| compound | system | method | remark | Eb to the domain wall (positive if attractive) [eV] | absolute value of the defect energy difference between the two domains [eV] |
|---|---|---|---|---|---|
| 180° domain wall on (100) in ferroelectric orthorhombic Pca2_1 Hf0.5Zr0.5O2 with Sc substituted for Hf at the wall | with the tetragonal pattern reversed and the polar layers in register, cations ordered in planes that alternate along c, charge -1, defect at (0, 0, 0) of the non-polar parent's cell, one defect per 51 Å² of wall | LDA on r²SCAN+rVV10 geometries | not checked against measurements; uncorrected for its images' field, which can attract the wall | 0.065 | 0.003 |
| Yb_Al at the 180° (10-10) domain wall in wurtzite AlN | IDB* (zigzag) domain wall, total defect charge q = 0, one per 185 Å² of wall area | LDA on r²SCAN+rVV10 geometries | not checked against measurements | 0.074 | 0.000 |
| (Sc_Al, V_N) defect pair at the 180° domain wall parallel to (21-30) in hexagonal wurtzite AlN | stepped IDB* (a kink each 2½ cells), propagating through movement of those kinks, net defect charge +1, defect coordinates (0.333, 0.667, 0) and (0.333, 0.667, -0.5) referred to the cell of the nonpolar parent phase, one defect in each 82 Å² of wall | PBEsol on r²SCAN+rVV10 geometries | not checked against measurements; uncorrected for its images' field, which can attract the wall | 0.271 | 0.178 |
| Y_Al–O_N pair at the 180° (10-10) domain wall in wurtzite AlN | IDB* inversion domain boundary, zigzag, net defect charge +1e, x, y, z = (0.333, 0.667, 0) and (0.333, 0.667, -0.5) in the nonpolar parent phase, one defect in every 93 Å² of boundary | HSE06 on r²SCAN+rVV10 geometries | not checked against measurements; uncorrected for its images' field, which can attract the wall | 0.020 | 0.371 |